- the reaction Ni(PF3)3* → Ni(PF3)2* + PF3* on Al-terminated NiAl(100): harmonic transition-state theory on r2SCAN+rVV10//rev-vdW-DF2 (remark: the same calculation in rev-vdW-DF2 missed its lab check on barriers; only an estimate, as no saddle converged) log10(kf/s⁻¹) at 200 °C 4.3, log10(kf/s⁻¹) at 300 °C 6.0, log10(kf/s⁻¹) at 400 °C 7.2, log10 of the reverse rate constant in s⁻¹ at 300 °C, per site at unit coverages -15.3
- H interstitial in amorphous In-Ga-Zn-O (In:Ga:Zn = 1:4:1), model 7 (174 atoms/cell): r2SCAN + transition-state theory (remark: a learned potential made the glass; the activation energy is too high, to judge by measurements) defect diffusivity at 100 °C in charge state +1, as log10(D in cm²/s) -17.9
- α-cristobalite SiO2(101) with 4.9 single silanols per nm², surface O atom (bonded to H and Si, and to Ni of the adsorbate; donating an H bond to O; 0.3 Å below the adsorbate-free surface's top heavy atom) beside the adsorbed product of the step Ni(CO)4 → Ni(CO)3* + CO, coverage 0.61 per nm²: r2SCAN on r2SCAN+rVV10 geometries (remark: the product may have lower forms) ground-state Bader charge of O -1.47 e, Bader charge on core-ionised O, counting the hole's positive charge -0.90 e
- gas-phase ion-pair formation e⁻ + Mo(NtBu)(OH) → Mo(NtBu)⁺ + OH⁻ + e⁻: CCSD(T)//ωB97X-D3(BJ) (remark: not checked against measurements; some of this molecule's thresholds have a large triples correction) thermochemical threshold at 0 K 9.29 eV
- vanadium(III) nitride in #187, silver diffusing by the vacancy mechanism, V-site substitutional–vacancy pair, vacancy also on the V site: RPBE on r2SCAN geometries (remark: not checked against measurements; a structure wasn't relaxed in its final electronic state; activation energies built on it missed their lab check) migration barrier within the (001) plane 2.58 eV, upper bound on the 3D migration barrier 2.75 eV, highest saddle-point energy for solute jumps, relative to the most stable solute–vacancy pair 1.57 eV
- hydroxylated monoclinic HfO2(001), with 7.6 bridging OH per nm², reaction O-H* + O-Si(SiCl3)Cl2* → (O)2Si(SiCl3)Cl* + HCl (later ligand exchange; following O-H* + Si2Cl6 → O-Si(SiCl3)Cl2* + HCl; the grafted Si is bonded to two O and one OH of the surface; SiCl3 = trichlorosilyl), 1.06 nm² cell: rev-vdW-DF2//r2SCAN+rVV10 (remark: r2SCAN+rVV10 missed its lab check on barriers; the path ends above the lowest product, and the step's own rise may be far lower; the products lie above the transition state; the saddle covers only part of the step; the saddle may be that of another motion) overall Ea (max. rise from any state to a later state, incl. desorption) 1.96 eV
- encounter complex of IrCl₃ and CH₃OH en route to the oxidative-addition product IrH(CH₃O)Cl₃ in the gas phase, S = 1: ωB97X-D3(BJ) S − ΣS(free reactants) at 298 K, 1 bar -157.0 J/(mol K), Hirshfeld charge of the first reactant fragment -0.28 e, summed atomic spin populations Σρ_spin of the reactant 1 fragment 1.95
- periclase (magnesium monoxide), N_O-N_O, minimum-energy configuration at every charge state: DFT-HSE06 (remark: not checked against measurements) transition level ε(+2/-1) measured from the VBM 2.31 eV, d(ET − EV)/dp, +2/-1 level -15 meV/GPa, rate of change with pressure of EC − ET for the (+2/-1) level 80 meV/GPa
- a shorted capacitor of polar (Pca21) Hf0.5Zr0.5O2 (001) between Ti-ended TiN(111) electrodes, 8 cation planes thick, ordered alloy, rock-salt TiN strained to fit the film, abrupt single-domain model, polarization counted from cubic fluorite, with La in place of all the outermost cations and 1/2 O removed for each outermost cation at its top interface: LDA on r2SCAN+rVV10 geometries (remark: not checked against measurements; sensitive to spin) difference in electron barrier height averaged over both contacts (upward minus downward polarisation) -0.13 eV
- 4H-SiC in P63mc, C on Si's site next to vanadium (V, which isn't a vacancy) on Si's site, 4H polytype, charge 0, spin 1/2, on the quasi-cubic site of Si and the quasi-cubic site of Si, about C1 symmetry, nucleus: Si with 4 C at 1.86 to 1.89 Å, 3.13 Å from the atom with the most spin: PBEsol on HSE06 geometries spin density integrated over the atom's Voronoi cell 0.009 electrons
- zincblende gallium monoarsenide, Sn_Ga-V_As, total spin moment of 0 μB in the +2 charge state and 1 μB in the +1 charge state: DFT-r2SCAN (remark: one charge is never the lowest (negative U); this method missed its lab check) transition level ε(+2/+1) measured from the VBM 0.44 eV, transition level ε(+2/+1) measured down from the CBM 0.52 eV
- an adatom of K on free-standing monolayer GaSe: rev-vdW-DF2 (remark: depends on the cell's size; its spin or shape changed in this method; such values missed their lab check) transition level ε(0/-1) measured from the VBM 2.42 eV, transition level ε(0/-1) measured down from the CBM -0.55 eV, ε(0/-1) − E_vac -3.60 eV